Ga2TeSe in No. 12, 2D slab, 3-layer stack; r2SCAN+D3(BJ) (remark: doubtful); effective mass of electrons: 0.22 mₑ
TiNi4Al5 in No. 123, point defect Zn_{Ni} (site 2 of 2), 1 out of 16; r2SCAN; a: 2.864 Å; c-axis lattice parameter: 15.49 Å; ⟨d⟩ from the doped site to its 8 NNs: 2.559 Å; ΔV_atom/V_atom: 0.974 %
BaBi2O6 in P-31m, (11-20) surface, 5.6 Å film; LDA; surface formation energy: 0.99 J m-2
Ba2Sr2CuAgSb2 in No. 115; revPBE0; calculated band gap: 1.08 eV
In6AsSb5 in No. 38, neutral point defect Sb_{In} (site 2 of 4), periodic cell with 24 atoms; HSE06 (remark: doubtful); electronic density of states near the Fermi level (within about 0.4 eV): 0.296 states/eV per atom
HfPdAs(10-10) in No. 189, 23.0 Å slab; MS-B86bl (remark: doubtful: it includes the strain energy of another functional's geometry); surface formation energy: 1.61 J m-2
Nb8Ir(100) in No. 139, 4.8 Å slab; vdW-DF2; electronic density of states near the Fermi level (within about 0.2 eV): 1.066 states/eV per atom
LaAu2ZnGa2 in P-3m1; BEEF-vdW (remark: doubtful: it includes the strain energy of another functional's geometry); heat of formation: -0.47 eV/atom
NiCu4 in No. 139, neutral point defect V_{Cu} (next to 8 Cu and 4 Ni), periodic cell with 25 atoms; HSE06; electronic density of states near the Fermi level (within about 0.4 eV): 0.325 states/eV per atom
Rh4NiZnIn2 in P4/mmm; BEEF-vdW; electronic density of states near the Fermi level (within about 0.4 eV): 0.677 states/eV per atom; spin polarisation near the Fermi level: -39.00 %; maximum atom-resolved spin moment: 0.907 Bohr magnetons
Ag3Cu4(11-20) in No. 166, 5.5 Å slab; EAM (force field); surface formation energy: 1.11 J m-2
RuPtP, (110) slab, t ≈ 8 Å, outermost Pt atoms replaced with Ni; v2-sregTM; electronic density of states near the Fermi level (within about 0.2 eV): 0.579 states/eV per atom
IrCo4Pt(11-20) in No. 164, 7.8 Å slab; HSE06; calculated band gap: 0.00 eV
Ge7Si3 in No. 119; vdW-DF3-opt1; calculated largest gap near EF: 0.389 eV; calculated energy of the lowest unoccupied state relative to the highest occupied state: 0.389 eV
Li2MnTeO6 in No. 146, vanadium on the tellurium site, 1 out of 4; PBEsol+DMFT; maximum dynamically screened moment of a d shell in the paramagnetic state: 2.952 Bohr magnetons; maximum instantaneous local moment of a d shell: 3.154 Bohr magnetons
CaLaIrZn in C2; r2SCAN; electronic density of states near the Fermi level (within about 0.4 eV): 0.617 states/eV per atom
TiTe in Pnma, (001) surface, 10.0 Å film; LDA; electronic density of states near the Fermi level (within about 0.2 eV): 1.078 states/eV per atom
Ca3Mg4 in P63/m, neutral Ca vacancy, 28-atom cell; HSEsol; electronic density of states near the Fermi level (within about 0.4 eV): 0.618 states/eV per atom
Pt4Zn2CdAl in Amm2; PBEsol; cell volume per atom: 14.8 Å3/atom
Zr4AuIn3(110) in No. 123, 6.6 Å slab; PET-OMAD-S (machine-learned potential); surface formation energy: 1.39 J m-2
Co3CuAl4(110) in No. 123, 6.0 Å slab; HSE06; electronic density of states near the Fermi level (within about 0.2 eV): 0.411 states/eV per atom
Fe2HfSi2 in Pbcm, (010) surface, 3.5 Å film; r2SCAN (remark: doubtful); magnetization M: 0.21 μB per atom
MnFe2Ni9 in No. 65, point defect Ag_{Ni} (site 4 of 4), x_Ag = 5.56%; r2SCAN; electronic density of states near the Fermi level (within about 0.4 eV): 0.559 states/eV per atom; spin polarisation near the Fermi level: -48.37 %; total spin magnetic moment of the cell: 31.57 Bohr magnetons; maximum atom-resolved spin moment: 3.723 Bohr magnetons
Sr2MgPd3Ge4 in C222, La substituting for Sr, 1 in 6; PBEsol; substitution energy: -0.86 eV